crystal & space group & case & theory & remark & result \\
\hline
SrYAuSe3 (010) surface & #11 & thickness t = 10.2 Å & r2SCAN & - & electron affinity (EA) 3.8 eV \\
Mg3Y2Si3N8 & #6 & neutral H interstitial defect, 32-atom supercell, elemental reference states & HSE06 & doubtful: it includes the strain energy of another functional's geometry & defect formation energy 0.8 eV \\
HfRh4Zn2Al & #123 & In-on-Al substitution, 1/4 substitution & r2SCAN & - & a 4.317 Å; c lattice constant 6.163 Å; average distance from the dopant site to its 8 nearest neighbors 2.673 Å; relative change in mean atomic volume 1.475 % \\
AgInHfS4 & #74 & Ge-on-In substitution, 1/4 substitution & r2SCAN & - & energy of substitution 1.7 eV \\
Ni3Fe (100) surface & #129 & thickness t = 4.9 Å & PET-OMat-S (machine-learned potential) & - & surface energy 2.5 J/m^2 \\
Co3Pt4Ni & #139 & neutral Co vacancy (next to 4 Ni and 8 Pt), 32-atom supercell, elemental reference states & PBEsol & - & defect formation energy 1.2 eV \\
Li2PtO3 (010) surface & #12 & thickness t = 4.5 Å & PBEsol & - & surface energy 2.7 J/m^2 \\
CdHgGeSe4 & I-4 & neutral Cd-on-Hg antisite, 35-atom cell & mBJ & - & computed widest band gap in the vicinity of the Fermi level 1.693 eV; computed ε(lowest unoccupied) − ε(highest occupied) 1.693 eV \\
YSbS3 & #11 & - & BLYP & - & conduction-band effective mass 0.74 mₑ \\
MgPb4S4Se (110) surface & #12 & thickness t = 11.6 Å & TASK & - & electron affinity (EA) 2.4 eV \\
MoVC2 & - & (10-10) film, about 10 Å thick, with Si for the outermost C & PBEsol & - & workfunction 4.8 eV \\
CaBiS2Br (010) surface & #12 & thickness t = 4.0 Å & HSE12 & - & computed energy band gap 3.8 eV \\
Y3AlO6 & #148 & neutral O vacancy (next to 1 Al), 40-atom supercell, elemental reference states & r²SCAN+D3(BJ) & doubtful: it includes the strain energy of another functional's geometry & defect formation energy 7.3 eV \\
CaCu3O4 & Cmmm & Y substituting for Ca, 1 in 4 & r²SCAN+D3(BJ) & - & energy of substitution -1.6 eV \\
Fe5Al8 & #217 & Sn-on-Al substitution (11-fold site), 1/16 substitution & SCAN+rVV10 & doubtful: it includes the strain energy of another functional's geometry & energy of substitution 1.5 eV \\
rock-salt TaC & Fm-3m & Bi substituting for Ta, 1 in 27 & PET-MAD-S 1.6 (machine-learned potential) & - & energy of substitution 7.0 eV \\
Zr6Fe7 & R-3m & (10-11) surface, 8.5 Å film & PBEsol & - & workfunction 3.6 eV \\
Ti5NbC2N4 & #156 & neutral N vacancy (site 2 of 4), 48-atom supercell, elemental reference states & PBEsol & - & defect formation energy 2.1 eV \\
Co2NiAl3 (11-20) surface & #156 & thickness t = 4.0 Å & HSE06 & - & workfunction 4.3 eV \\
IrO2 & #136 & Mn-on-Ir substitution, 1/8 substitution & TM & - & mean density of states in a window of roughly ±0.4 eV centred on EF 0.455 states/eV per atom; spin polarization around the Fermi energy 2.26 %; net magnetic moment of the simulation cell (spin only) 2.084 μ_B; largest on-site spin moment 2.514 μ_B \\
Sc2MnRh3 & P-3m1 & - & r2SCAN & - & elastic tensor component C13 106.1 GPa; elastic tensor component C33 260.1 GPa; elastic tensor component C44 70.87 GPa; largest on-site spin moment 4.118 μ_B; Poisson's ratio νH in the Hill approximation 0.301; polycrystalline longitudinal elastic wave velocity vl 5.611 km/s \\
ZrS2 & #227 & - & GFN1-xTB (tight binding) & - & polycrystalline longitudinal elastic wave velocity vl 3.565 km/s; transverse elastic wave velocity in the polycrystal 1.984 km/s; ΘD (elastic) 226.0 K \\
CsRbAg2ZrTe4 & P2 & neutral Ag-on-Zr antisite, 36-atom cell, from the pure elements & PET-OMat-S (machine-learned potential) & - & defect formation energy 4.2 eV \\
ScBi2InO6 & #146 & Cd-on-Sc substitution, dopant: Cd, 25% & GW (G0W0@r²SCAN) & - & computed widest band gap in the vicinity of the Fermi level 2.500 eV; computed ε(lowest unoccupied) − ε(highest occupied) 1.296 eV \\
MgCd5Te6 & #115 & neutral Cd vacancy (site 2 of 3), 24-atom supercell, elemental reference states & r²SCAN+D3(BJ) & - & defect formation energy 3.0 eV \\
Au5Cu4 & - & (001) film, about 7 Å thick, with Ag for the outermost Au & PBEsol & doubtful: the result may have an error that comes from the set-up or the analysis & shortest interatomic distance between a substituted site and the remainder of the film 2.672 Å \\
Mo2Co5Rh & Amm2 & - & PBEsol & - & average nearest-neighbor distance around Rh (CN = 12) 2.552 Å \\
NbNiB & #189 & Co-on-Ni substitution, 1/9 substitution & r2SCAN & - & energy of substitution 0.0 eV \\
Hf4IrZn3 & #47 & neutral Hf vacancy (next to 6 Hf, 2 Ir and 6 Zn), calculated in a cell of 32 atoms & HISS & - & mean density of states in a window of roughly ±0.4 eV centred on EF 0.323 states/eV per atom \\
Sr4Mg3Ag (110) surface & #123 & thickness t = 11.4 Å & r²SCAN+rVV10 & - & computed energy band gap 0.0 eV \\
TiPdP & Pnma & (001) surface, 10.9 Å film & PBEsol & - & mean density of states in a window of roughly ±0.2 eV centred on EF 0.924 states/eV per atom \\
Cu7Al3 (100) surface & #12 & thickness t = 19.2 Å & LDA & - & mean density of states in a window of roughly ±0.2 eV centred on EF 0.299 states/eV per atom \\